Computed values

Task: estimate the PBE+D3(BJ) result for a sheet of GeSSe (space group P2/m, #10) (2 layers).
Answer: mean distance to the nearest neighbour 2.473 Å, height between the outermost atoms 8.958 Å and mean spacing of the layers 5.876 Å

Task: estimate the GGA-PBEsol result for a (110) film of cobalt monoaluminide (about 10 Å thick, with Pt for the outermost Al).
Answer: mean distance to the nearest neighbour 2.447 Å, height between the outermost atoms 8.157 Å and distance from a replaced site to the nearest atom of the rest of the film 2.451 Å

Task: estimate the GGA-PBEsol result for the (010) surface of Ta2O5 (space group Cmmm) (19.5 Å film).
Answer: mean distance to the nearest neighbour 1.929 Å, distance between the film's outermost nuclei 17.50 Å and shortest distance between two atoms 1.876 Å

Task: estimate the GGA-PBEsol result for NaCl-type strontia (110) (5.4 Å film).
Answer: mean distance to the nearest neighbour 2.483 Å, distance between the film's outermost nuclei 3.444 Å and shortest distance between two atoms 2.465 Å

Q: What does GGA-PBE give for γ-iron disilicide (111) (9.3 Å film)?
A: The mean distance to the nearest neighbour is 2.300 Å, the distance between the film's outermost nuclei is 7.323 Å and the shortest distance between two atoms is 2.274 Å.

Q: What does PBE+D3(BJ) give for a sheet of InBiPCl (space group R3m, #160) (3 layers)?
A: The mean distance to the nearest neighbour is 2.799 Å, the height between the outermost atoms is 20.21 Å and the mean spacing of the layers is 7.647 Å.

Task: estimate the GGA-PBE result for Ru3Cu (11-20) (space group P-6m2, #187) (8.1 Å film).
Answer: mean distance to the nearest neighbour 2.552 Å, distance between the film's outermost nuclei 6.617 Å and shortest distance between two atoms 2.491 Å

Task: estimate the GGA-PBEsol result for the (100) surface of WMoSi4 (space group C2/m) (15.6 Å film).
Answer: mean distance to the nearest neighbour 2.558 Å, distance between the film's outermost nuclei 14.14 Å and shortest distance between two atoms 2.508 Å

Q: What does GGA-PBEsol give for the (10-11) surface of Ta2VN3 (space group P-62m) (7.2 Å film)?
A: The mean distance to the nearest neighbour is 1.948 Å, the distance between the film's outermost nuclei is 6.380 Å and the shortest distance between two atoms is 1.854 Å.

Q: What does GGA-PBEsol give for IrPtGeSi (010) (space group Pmc2_1, #26) (6.1 Å film)?
A: The mean distance to the nearest neighbour is 2.361 Å, the distance between the film's outermost nuclei is 4.752 Å and the shortest distance between two atoms is 2.296 Å.

Q: What does GGA-PBEsol give for VCr2O6 (001) (space group P4_2/mnm, #136) (4.3 Å film)?
A: The mean distance to the nearest neighbour is 1.803 Å, the distance between the film's outermost nuclei is 2.812 Å and the shortest distance between two atoms is 1.784 Å.

Q: What does rev-vdW-DF2 give for a sheet of PbBrI (space group P3m1, #156) (1 layer)?
A: The mean distance to the nearest neighbour is 3.124 Å, the height between the outermost atoms is 3.592 Å and the lattice constant a is 4.486 Å.